GaZn3Pt3 (R-3m, no. 166) was studied in r²SCAN, where its principal EFG component V_zz at the Pt site equals 12.6 ×10²¹ V/m² and its asymmetry parameter of the electric field gradient at Pt equals 0.36.